First-principles data

formula; space group; theory; K_0 [GPa]
Y6Cu2ZnAg3; I4mm; PET-OMAD-S (machine-learned potential); 69